First-principles data

With r2SCAN on HSE06 geometries, we obtain for a sulfur-on-oxygen substitution adjacent to a barium-on-hafnium substitution in baddeleyite-type HfO2 (charge +1, spin 1/2, on the O site with 3 Hf at a mean 2.08 Å, about C1 symmetry, nucleus: O with 3 Hf at 2.04 to 2.13 Å, 2.46 Å from the atom with the most spin) (remark: this charge is never the stable one; in a test radical the isotropic part was over 25% off the all-electron value) an isotropic hyperfine parameter a for ¹⁷O of -33.4 MHz and an A_dip(¹⁷O) (A∥ = A_iso + 2A_dip) of -16.2 MHz.